Simulation summary

formula & symmetry & case & functional & remark & result & experiment \\
\hline
NiPd$_3$Co$_3$Fe$_7$ & No. 99 & +3.6% biaxial strain in the (001) plane, other dimensions held & GGA-PBE & - & largest atomic spin magnetic moment 3.112 μ_B; average in-plane stress (σ$_{xx}$ + σ$_{yy}$)/2 (tensile > 0) 10.53 GPa & - \\
VLiPO$_5$ & No. 39 & - & PBE+U & - & largest atomic spin magnetic moment 1.060 μ_B & - \\
nickelous oxide & No. 216 & - & HSE06 & - & largest atomic spin magnetic moment 1.645 μ_B & NiO (rock salt, Fm-3m): ordered moment = 1.8 μB (for Ni, approximate) \\
MnCuNaF$_6$ & No. 102 & - & PBE+U & - & largest atomic spin magnetic moment 3.890 μ_B & - \\
Fe$_2$Sc$_3$Ge$_3$ & No. 63 & - & GGA-PBE & - & largest atomic spin magnetic moment 0.000 μ_B & - \\
AlCo$_3$Li$_4$O$_8$ & No. 166 & - & r²SCAN & - & largest atomic spin magnetic moment 0.000 μ_B & - \\
Co2Ni2Al3 & R-3m & +2.4% biaxial strain in the (0001) plane & GGA-PBEsol & doubtful & largest atomic spin magnetic moment 0.023 μ_B; E(ε) − E(0) 25.48 meV atom⁻¹; average in-plane stress (σ$_{xx}$ + σ$_{yy}$)/2 (tensile > 0) 7.598 GPa; spin polarization near the Fermi level -42.73 % & - \\
Mn2PtO6 & P42/mnm & - & r²SCAN & - & largest atomic spin magnetic moment 2.950 μ_B & - \\
M'-type dysprosium orthotantalate & - & -1% uniaxial strain along [010] & GGA-PBEsol & not the ground state & largest atomic spin magnetic moment 4.843 μ_B; uniaxial normal stress (compression negative) -1.559 GPa & - \\
MgMnSSe & - & two-dimensional structure & GGA-PBEsol & not the ground state & largest atomic spin magnetic moment 4.086 μ_B & - \\
α-bismuth iron oxide & - & +1% biaxial strain in the (0001) plane & MS2 & - & largest atomic spin magnetic moment 2.118 μ_B & unstrained BiFeO3 (R3c): ordered moment = 3.75 μB (for Fe) \\
PdCoF$_4$ & No. 65 & - & GGA-PBE & - & largest atomic spin magnetic moment 2.580 μ_B & - \\
ilmenite-type manganese metastannate & No. 148 & -2.25% biaxial strain in the (0001) plane, other dimensions held & LDA & - & largest atomic spin magnetic moment 4.703 μ_B & - \\
FeCdTe$_2$ & No. 115 & +3% biaxial strain in the (001) plane, other dimensions held & GGA-PBE & - & largest atomic spin magnetic moment 3.113 μ_B; average in-plane stress (σ$_{xx}$ + σ$_{yy}$)/2 (tensile > 0) 2.254 GPa & - \\
Zn$_4$MnS$_5$ & No. 156 & -2.4% biaxial strain in the (11-20) plane & GGA-PBEsol & - & largest atomic spin magnetic moment 4.434 μ_B & - \\
Ba2TiRuO6 & P4/mmm & +1.5% biaxial strain in the (100) plane & rSCAN & doubtful & largest atomic spin magnetic moment 1.423 μ_B & - \\
LiMnSnO4 & Pmc21 & spins ferromagnetic & GGA-PBEsol & - & largest atomic spin magnetic moment 3.623 μ_B & - \\
VTa$_5$B$_4$ & No. 164 & - & GGA-PBE & - & largest atomic spin magnetic moment 0.000 μ_B & - \\
MoVSe$_3$S & No. 156 & - & HSE06+D3(BJ)-ATM & - & largest atomic spin magnetic moment 1.131 μ_B & - \\
Ruddlesden–Popper dipotassium nickel tetrafluoride & - & +1.12% shear strain between [100] and [001] & GGA-PBEsol & - & largest atomic spin magnetic moment 1.537 μ_B; E(ε) − E(0) 0.094 meV atom⁻¹; tangential stress 0.196 GPa & unstrained K2NiF4 (K2NiF4 type, I4/mmm): ordered moment = 2 μB (for Ni) \\
Al$_5$InAg$_3$Fe & No. 156 & - & GGA-PBE & - & largest atomic spin magnetic moment 0.000 μ_B & - \\
H$_4$CoO$_2$BrCl & No. 8 & spins alternating (001) planes & LDA+U & doubtful & largest atomic spin magnetic moment 2.627 μ_B & - \\
neodymium oxyselenide & No. 164 & +2% biaxial strain in the (0001) plane & r²SCAN & - & largest atomic spin magnetic moment 2.680 μ_B & - \\
Mn$_2$ScInO$_6$ & No. 164 & -3.6% biaxial strain in the (0001) plane & LDA & - & largest atomic spin magnetic moment 3.479 μ_B & - \\